rev-vdW-DF2 predicts that TaCu3 (space group Pm-3m, no. 221) has a density of states within about 0.2 eV of the Fermi energy of 1.518 states/eV per atom and a mean Fermi velocity ⟨v_F⟩ of 2.352 10⁵ m/s.
WC gives ScPtRhIn (space group F-43m, no. 216) a density of states within about 0.2 eV of the Fermi energy of 0.743 states/eV per atom and a mean Fermi velocity ⟨v_F⟩ of 4.559 10⁵ m/s.
HSE gives Rh4Co (space group I4/m) a net magnetic moment μ of 0.84 μB/atom.
HSE gives YMoO3 (space group Pnma, no. 62) (remark: not the ground state) a unit cell dimension a of 5.770 Å, a unit-cell edge length b of 7.838 Å, a c of 5.394 Å, a density ρ of 6.340 g/cm^3, a mean nearest-neighbour (NN) spacing of 2.128 Å and a minimum first-shell distance around Y of 2.226 Å.
PBEsol+DMFT predicts that CuO (space group P42/mmc, no. 131) (under uniaxial strain of -0.8% in the [100] direction) has a largest paramagnetic-state d-shell local moment at long times of 0.833 μ_B and a largest equal-time local magnetic moment of any d shell of 0.938 μ_B.
BEEF-vdW gives MgZnZr6O2 (space group Fm-3m, no. 225) a cell volume per atom of 18.1 A^3/atom.
LDA predicts that HgZn4Te3S2 (space group P1, no. 1) has a CBM effective mass of 0.08 m0.
r²SCAN+SOC gives TaGaSeCl4 (space group C2, no. 5) a cell volume per atom of 28.3 A^3/atom.
r²SCAN+D3(BJ) gives Pt3TeSe5 (space group P3m1, no. 156) a density of states within about 0.2 eV of the Fermi energy of 0.259 states/eV per atom.
optB88-vdW predicts that Ba3GaO4F (space group I4/mcm) (remark: doubtful: it includes the strain energy of another functional's geometry) has an E_f of -3.02 eV atom⁻¹.
QSGW predicts that CsScSe2 (space group P-3m1, no. 164) has a theoretical direct gap E_g,dir of 3.267 eV.
r²SCAN gives hexagonal Pd2Ge (space group P-62m) (-2% biaxial strain in the (0001) plane) a lowest zone-center optical phonon frequency (negative if imaginary) of 57.27 1/cm.
AM05 gives KNa2MgH5 (space group Immm, no. 71) a direction-averaged hole mass m_h (harmonic mean) of 1.009 m0.
r²SCAN+D3(BJ) predicts that In2Al2Te3S3 (space group Cm) has a CBM effective mass of 0.61 m0.
HSE predicts that HgIn2Te2Se2 (space group P2, no. 3) has a cell volume per atom of 33.0 A^3/atom.
HSE gives HfSn3S5Se3 (space group R3m) a theoretical band gap E_g of 1.13 eV.